Simulation summary

formula, symmetry, system, theory, remark, result
gaseous ClNO, -, name: nitrosyl chloride, binary-encounter-Bethe (BEB) theory on G0W0 levels//ωB97X-D3(BJ), not checked against measurements, "electron-impact ionization rate constant (Maxwellian EEDF, Te = 2 eV) 1.2e-16 m³/s; electron-impact ionization rate constant (Maxwellian EEDF, Te = 3 eV) 1.1e-15 m³/s; electron-impact ionization rate constant (Maxwellian EEDF, Te = 5 eV) 7.7e-15 m³/s; electron-impact ionization rate constant (Maxwellian EEDF, Te = 10 eV) 4.2e-14 m³/s"
wurtzite AlN, P63mc, "C on N's site next to a vacancy of Al, net spin 1 μB at charge +1 and 0 μB at charge 0, in a metastable form at charge +1", DD-r2SCAN, "it has rearranged away from the named sites; one charge is never the lowest (negative U); the same atoms are lower as another defect; such barriers missed their lab check, and real ones can be far lower", electron capture barrier from Marcus theory (initial charge state +1) 2.41 eV
bilayer of SnSSe (S-Sn-Se from the bottom) on HfSe2 in AbC BaC stacking, -, "sites lettered from the bottom, anions in capitals, strained to a common lattice", HSE06 on r2SCAN+rVV10 geometries, not checked against measurements, "E_VBM(Γ) − E_vac (top side) -5.841 eV; layer-projected weight of the valence band maximum (VBM) on layer 1 from the bottom 100 %; layer-projected weight of the valence band maximum (VBM) on layer 2 from the bottom 0.00 %; E_CBM at M w.r.t. the vacuum above the top surface -4.909 eV; layer-resolved CBM weight (layer 1, numbered bottom to top) 16 %; layer-resolved CBM weight (layer 2, numbered bottom to top) 84 %"
substitutional Ru at the Ni site 4.3 Å below the Al-terminated NiAl(100) surface, -, -, rev-vdW-DF2, -, Ru height above the topmost atoms of the clean surface -4.27 Å; Δr(Ru) relative to the lattice site 0.03 Å; distance between Ru and the closest Al atom 2.52 Å; distance between Ru and the closest Ni atom 2.87 Å; net charge on ruthenium (Bader partitioning) -2.72 e; maximum host-atom displacement 0.08 Å
otherwise adsorbate-free Ge(001)-(2×1), -, "reaction Cl* + H* → HCl(g) (recombinative desorption) at facing atoms of two dimer rows (Ge-Cl and Ge-H), 2.56 nm² cell", transition-state theory on HSE06-D3(BJ)//r2SCAN+rVV10, r2SCAN+rVV10 missed its lab check on barriers; the products lie above the transition state, lg(k/s⁻¹) at 300 °C 1.9; lg(k/s⁻¹) at 400 °C 3.6; lg(k/s⁻¹) at 500 °C 4.9
"wurtzite AlN:Mg,Zr (25 cation% Mg, 25 cation% Zr, dopants filling adjacent basal cation planes sequentially)", -, "stress-free, Al24Mg12Zr12N48 cell, uniform polarization reversal through the layered hexagonal structure", r2SCAN+rVV10, not checked against measurements, "ferroelectric switching barrier 54.8 meV per formula unit; total energy change on polarization reversal with the dopant configuration frozen 0.0 meV per formula unit; spontaneous polarisation along c, taken as half the switched charge 117.1 μC/cm²"
gaseous ZnCl2(py), -, name: dichloro(pyridine)zinc, G0W0@ωB97X-D3(BJ)//ωB97X-D3(BJ), not checked against measurements, "ionization energy of occupied level 8, counted from the highest, degenerate levels grouped 13.2 eV; ionization energy of occupied level 9, counted from the highest, degenerate levels grouped 14.2 eV; ionization energy of occupied level 10, counted from the highest, degenerate levels grouped 15.0 eV; ionization energy of occupied level 11, counted from the highest, degenerate levels grouped 15.5 eV; ionization energy of occupied level 12, counted from the highest, degenerate levels grouped 16.0 eV; ionization energy of occupied level 13, counted from the highest, degenerate levels grouped 17.1 eV"
reaction Hf(cyclo[CCHCHCHCH])Cl* → HfCl* + cyclo[CCHCHCHCH]* on Hf/N-terminated HfN(100), -, -, optB88-vdW//rev-vdW-DF2, this method puts whole depositions too far uphill, "surface reaction energy ΔE, each adsorbate in its own cell 1.75 eV"
ordered Ga0.75Al0.25P, "P-43m, No. 215", "Ga-site As, an ordered alloy", DD-RSH-CAM, a further charge may be stable, highest stable charge state 2 e; q_min (lowest stable charge state) 0.00 e
bilayer of H-MoSeTe (Te-Mo-Se from the bottom) on H-MoSeTe (Se-Mo-Te from the bottom) in AbA CbC stacking, -, "sites lettered from the bottom, anions in capitals", LDA, not checked against measurements, relative stacking energy (AbA BaB set to zero) 65.23 meV per unit cell; spacing of the atomic planes bounding the van der Waals gap 3.727 Å; interlayer shear mode frequency in the rigid-layer approximation 5.6 cm^-1; layer-breathing mode (LBM) frequency for rigid layers 21.3 cm^-1
cubic diamond (carbon), -, "Co substitutional, charge -1, spin 1, about C3v symmetry, nucleus: C with 3 C at 1.51 to 1.52 Å and 1 Co at 1.76 Å, 1.76 Å from the atom with the most spin", PBEsol on HSE06 geometries, -, isotropic HFCC for ¹³C -10.5 MHz; axial component b of the carbon-13 hyperfine tensor (A∥ = a + 2b) -0.32 MHz; site spin magnetisation (Voronoi-cell integration) -0.006 electrons
CaF2, Fm-3m, "In on Ca's site next to a vacancy of Ca, in the lowest form on its migration path", HSE, not checked against measurements, "relaxation volume at charge -1, Fermi level at the top of the valence band 5.8 Å3; relaxation volume in charge state -1 with the Fermi level at the conduction band minimum -6.3 Å3"